Calculated properties

Within MS2, an atomically thin sheet of InSe (+1.5% biaxial strain in its plane) is found to have a mean electron effective mass of 0.19 electron masses.
Within PBEsol, PbGeCO in #156 is found to have a calculated band gap of 0.00 eV.
In6NBr3 in Fm-3m (on the lattice of Li6NBr3) was studied in PBEsol, where its calculated band gap equals 0.00 eV.
MgCd2Zn3O6 in Cm (at 5 GPa) was studied in r2SCAN, where its lattice constant a equals 12.25 Å, its lattice constant b equals 3.298 Å, its lattice constant c equals 7.826 Å, its density equals 5.862 g/cm³, its mean distance to the nearest neighbour equals 1.986 Å and its shortest distance from O to its first shell of neighbours equals 1.940 Å.